formula  system  functional  remark  ¹⁷O quadrupolar coupling constant C_Q [MHz]
low-density amorphous InGaZnO<sub>4</sub> (5.24 g/cm³)  O atom (bonded to 1 Ga and 3 Zn; 3.52 Å from the defect) at an O vacancy holding one H (charge -1; as H on metal; the missing O was bonded to 1 In and 2 Zn; nearest metals In at 1.7 Å, Zn at 1.8 Å, Zn at 1.9 Å, Zn at 2.5 Å and Zn at 3.2 Å)  LAK on r2SCAN geometries  such values missed their lab check; a learned potential made the glass; metals trap two of the electrons, and in HSE06 such forms are almost never as stable as charge +1  -2.89